Calculated properties

lanthanum rhodium boride La2Rh5B4 [Fmmm] by r²SCAN => relative increase in electrical resistivity with temperature at 300 K 0.40 % per K, ρ(77 K) 6.6 μΩ-cm, resistivity of a 8 nm nanowire along the most favorable of the three axes at 300 K 36 μΩ-cm, current-weighted electron mean free path at 300 K 6.0 nm, Drude scattering time τ at 300 K 14 fs, electronic part of the thermal conductivity at 300 K derived from the electrical resistivity via the W–F law 16 W/m-K
Cu2PSe4 [I-42m] by r²SCAN => relative increase in electrical resistivity with temperature at 300 K 0.36 % per K, ρ(77 K) 20 μΩ-cm, resistivity of a 8 nm nanowire along the most favorable of the three axes at 300 K 130 μΩ-cm, current-weighted electron mean free path at 300 K 2.1 nm, Drude scattering time τ at 300 K 7.4 fs, electronic part of the thermal conductivity at 300 K derived from the electrical resistivity via the W–F law 6.6 W/m-K
PdPt2Sn4 intermetallic [R-3m] by PBEsol + SOC => relative increase in electrical resistivity with temperature at 300 K 0.34 % per K, ρ(77 K) 2.6 μΩ-cm, resistivity of a 8 nm nanowire along the most favorable of the three axes at 300 K 22 μΩ-cm, current-weighted electron mean free path at 300 K 11 nm, Drude scattering time τ at 300 K 11 fs, electronic part of the thermal conductivity at 300 K derived from the electrical resistivity via the W–F law 58 W/m-K
YIrAl5 intermetallic [P4/mmm] by PBEsol + SOC => relative increase in electrical resistivity with temperature at 300 K 0.38 % per K, ρ(77 K) 1.7 μΩ-cm, resistivity of a 8 nm nanowire along the most favorable of the three axes at 300 K 23 μΩ-cm, current-weighted electron mean free path at 300 K 14 nm, Drude scattering time τ at 300 K 18 fs, electronic part of the thermal conductivity at 300 K derived from the electrical resistivity via the W–F law 55 W/m-K
hexagonal PdTe by PBEsol + SOC => relative increase in electrical resistivity with temperature at 300 K 0.34 % per K, ρ(77 K) 5.7 μΩ-cm, resistivity of a 8 nm nanowire along the most favorable of the three axes at 300 K 33 μΩ-cm, current-weighted electron mean free path at 300 K 4.8 nm, Drude scattering time τ at 300 K 5.8 fs, electronic part of the thermal conductivity at 300 K derived from the electrical resistivity via the W–F law 27 W/m-K
L12 PtCu3 by r²SCAN => relative increase in electrical resistivity with temperature at 300 K 0.36 % per K, ρ(77 K) 0.51 μΩ-cm, resistivity of a 8 nm nanowire along the most favorable of the three axes at 300 K 13 μΩ-cm, current-weighted electron mean free path at 300 K 31 nm, Drude scattering time τ at 300 K 33 fs, electronic part of the thermal conductivity at 300 K derived from the electrical resistivity via the W–F law 230 W/m-K
SrRh2Sn2 [P4/nmm] by r²SCAN => relative increase in electrical resistivity with temperature at 300 K 0.35 % per K, ρ(77 K) 7.3 μΩ-cm, resistivity of a 8 nm nanowire along the most favorable of the three axes at 300 K 42 μΩ-cm, current-weighted electron mean free path at 300 K 6.1 nm, Drude scattering time τ at 300 K 10 fs, electronic part of the thermal conductivity at 300 K derived from the electrical resistivity via the W–F law 20 W/m-K
Sc8As4S3 [C2/m] by r²SCAN => relative increase in electrical resistivity with temperature at 300 K 0.38 % per K, ρ(77 K) 5.0 μΩ-cm, resistivity of a 8 nm nanowire along the most favorable of the three axes at 300 K 67 μΩ-cm, current-weighted electron mean free path at 300 K 5.9 nm, Drude scattering time τ at 300 K 13 fs, electronic part of the thermal conductivity at 300 K derived from the electrical resistivity via the W–F law 16 W/m-K
MAX-phase Ti2GaN by r²SCAN => relative increase in electrical resistivity with temperature at 300 K 0.42 % per K, ρ(77 K) 2.1 μΩ-cm, resistivity of a 8 nm nanowire along the most favorable of the three axes at 300 K 34 μΩ-cm, current-weighted electron mean free path at 300 K 7.7 nm, Drude scattering time τ at 300 K 16 fs, electronic part of the thermal conductivity at 300 K derived from the electrical resistivity via the W–F law 33 W/m-K
yttrium zirconium nickel arsenide Y5Zr3Ni16As12 [P-62m] by GGA-PBEsol => relative increase in electrical resistivity with temperature at 300 K 0.36 % per K, ρ(77 K) 29 μΩ-cm, resistivity of a 8 nm nanowire along the most favorable of the three axes at 300 K 89 μΩ-cm, current-weighted electron mean free path at 300 K 2.1 nm, Drude scattering time τ at 300 K 11 fs, electronic part of the thermal conductivity at 300 K derived from the electrical resistivity via the W–F law 3.9 W/m-K
La3Al intermetallic [Pm-3m] by r²SCAN => relative increase in electrical resistivity with temperature at 300 K 0.34 % per K, ρ(77 K) 38 μΩ-cm, resistivity of a 8 nm nanowire along the most favorable of the three axes at 300 K 170 μΩ-cm, current-weighted electron mean free path at 300 K 0.92 nm, Drude scattering time τ at 300 K 1.7 fs, electronic part of the thermal conductivity at 300 K derived from the electrical resistivity via the W–F law 4.5 W/m-K
palladium tin phosphide Pd5SnP [P4/mmm] by PBEsol + SOC => relative increase in electrical resistivity with temperature at 300 K 0.36 % per K, ρ(77 K) 3.5 μΩ-cm, resistivity of a 8 nm nanowire along the most favorable of the three axes at 300 K 34 μΩ-cm, current-weighted electron mean free path at 300 K 9.1 nm, Drude scattering time τ at 300 K 13 fs, electronic part of the thermal conductivity at 300 K derived from the electrical resistivity via the W–F law 38 W/m-K
InTi3Se6 [R-3] by r²SCAN => relative increase in electrical resistivity with temperature at 300 K 0.36 % per K, ρ(77 K) 22 μΩ-cm, resistivity of a 8 nm nanowire along the most favorable of the three axes at 300 K 110 μΩ-cm, current-weighted electron mean free path at 300 K 3.0 nm, Drude scattering time τ at 300 K 8.5 fs, electronic part of the thermal conductivity at 300 K derived from the electrical resistivity via the W–F law 5.8 W/m-K
ordered Mg0.75Zn0.25Zr3 [P4/mmm] by r²SCAN => relative increase in electrical resistivity with temperature at 300 K 0.35 % per K, ρ(77 K) 20 μΩ-cm, resistivity of a 8 nm nanowire along the most favorable of the three axes at 300 K 130 μΩ-cm, current-weighted electron mean free path at 300 K 2.2 nm, Drude scattering time τ at 300 K 7.9 fs, electronic part of the thermal conductivity at 300 K derived from the electrical resistivity via the W–F law 6.5 W/m-K
hcp Hf [P63/mmc] by r²SCAN => relative increase in electrical resistivity with temperature at 300 K 0.35 % per K, ρ(77 K) 5.7 μΩ-cm, resistivity of a 8 nm nanowire along the most favorable of the three axes at 300 K 44 μΩ-cm, current-weighted electron mean free path at 300 K 5.3 nm, Drude scattering time τ at 300 K 9.4 fs, electronic part of the thermal conductivity at 300 K derived from the electrical resistivity via the W–F law 26 W/m-K
BaSc2Sb2O [P4/mmm] by r²SCAN => relative increase in electrical resistivity with temperature at 300 K 0.39 % per K, ρ(77 K) 6.9 μΩ-cm, resistivity of a 8 nm nanowire along the most favorable of the three axes at 300 K 56 μΩ-cm, current-weighted electron mean free path at 300 K 13 nm, Drude scattering time τ at 300 K 27 fs, electronic part of the thermal conductivity at 300 K derived from the electrical resistivity via the W–F law 13 W/m-K